Simulation summary

With r²SCAN, we obtain for gallium fluoride [Pm-3m] a density of 3.96 g/cm³ and a cohesive energy of 4.24 eV/atom. In the lab, GaF3 (R-3c) shows a density of 4.47 g/cm³ (298 K) and a cohesive energy of 4.35 eV per atom (heats of formation).
With r²SCAN, we obtain for 4H-SiC [P63mc] a mean electron mass of 0.36 electron masses. Experimentally, SiC (P63mc) has an electron mass of 0.4 m_e (4H, per valley with 3 valleys, used for Richardson constant on (0001)).
Calculations on Ba4CuNiTi2O12 [Cm] with HSE06 yield a computed band gap of 1.76 eV.
Calculations on Cd9Te7Se2 [P-4m2] with HSE06 yield a computed band gap of 1.21 eV.